First-principles data

r2SCAN+U predicts that AgFeO3 [R-3] has a magnetisation of 0.62 T and a spin polarisation at Fermi level of 100 %. r2SCAN meta-GGA predicts that monoclinic Y6P5S [C2/m, No. 12] has an interband ε2 (0.5 eV) of 0.62, an interband ε2 (0.75 eV) of 0.20, an interband ε2 (1 eV) of 0.10, an interband ε2 (1.25 eV) of 0.06, an interband ε2 (1.5 eV) of 0.36 and an interband ε2 (2 eV) of 7.0. r2SCAN meta-GGA predicts that the 119Sn Mössbauer spectrum of hexagonal Sn2Pt4YGd [P-6m2, No. 187] has an isomer shift against CaSnO3 or SnO2 (Sn) of 1.51 mm/s, a quadrupole splitting (Sn) of -1.35 mm/s, a field gradient Vzz (Sn) of 16.3 ×10²¹ V/m² and a field gradient's asymmetry (Sn) of 0.00. r2SCAN meta-GGA gives tetragonal SnCu2CaS4 [I-42m, No. 121] a gap slope with pressure of 59.9 meV/GPa, a theoretical gap slope with log volume of -3.63 eV, a theoretical least direct gap slope with log volume of -3.63 eV and a hydrostatic bulk modulus of 60.7 GPa. r2SCAN meta-GGA gives Cs4RbF5 [I4/m] a volume of 26 Å³/atom. HSE06 hybrid DFT gives tetragonal Bi2AlBaLi [I-4m2, No. 119] a theoretical band gap of 0.3 eV. r2SCAN meta-GGA predicts that monoclinic Zn2Eu2As3 [C2/m, No. 12] has an electrons per atom (filled shells, Eu 5d) of 1.7, an electrons per atom (filled shells, Eu 4f) of 6.9, a band centre from the Fermi level (filled shells, Eu 4f) of -0.41 eV, an electrons per atom (filled shells, Zn 3d) of 10, a band centre from the Fermi level (filled shells, Zn 3d) of -8.04 eV and an electrons per atom (filled shells, As 4s) of 1.6. r2SCAN meta-GGA predicts that trigonal Zn2PtY3 [P-3m1, No. 164] has a shear modulus of 38.9 GPa, a Young's modulus of 101 GPa, a Poisson ratio of 0.30, a density of 7.48 g/cm³, a hydrostatic bulk modulus of 82.5 GPa and a universal anisotropy index of 0.14. r2SCAN shifted to the HSE06 gap predicts that hexagonal Ta7DyO19 [P-6c2, No. 188] has a refractive index at 589 nm (across c) of 2.18 and a refractive index at 589 nm (along c) of 2.25. r2SCAN meta-GGA predicts that monoclinic Ga2AuMg2 [C2/m, No. 12] has an interband ε2 (3 eV) of 14 and an interband ε2 (5 eV) of 3.5. r2SCAN + SOC gives tetragonal MnNaK2F6 [I4/mmm, No. 139] a magnetic anisotropy constant of 0.85 MJ/m³, a magnetic anisotropy energy of 0.75 meV per magnetic atom, a magnetic anisotropy field of 6.5 T, a magnetic hardness parameter of 3.15, a bound on the energy product of 21 kJ/m³ and a spin magnetisation of 0.33 T. r2SCAN meta-GGA predicts that the 193Ir Mössbauer spectrum of cubic InIrNiMg [F-43m, No. 216] has an isomer shift against Ir metal (Ir) of -0.28 mm/s. r2SCAN+rVV10 predicts that monoclinic PtBa6S5 [C2/m, No. 12] has an energy above hull of 32 meV/atom, a cohesive energy of 5.06 eV/atom, a density of 5.02 g/cm³ and a formation energy with spin-orbit coupling of -2.134 eV/atom. r2SCAN+U predicts that Nb3W(PO4)6 [R3] has a magnetisation of 0.072 T. r2SCAN meta-GGA gives tetragonal Ga2ZnLa3 [P4/mmm, No. 123] a bulk modulus of 53 GPa. r2SCAN + SOC gives triclinic C12H15NO4 [P-1, No. 2] a valence spin splitting of 0.00 meV, a valence spin splitting coefficient α of 0.00 eV Å, a conduction spin splitting of 0.00 meV and a conduction spin splitting coefficient α of 0.00 eV Å.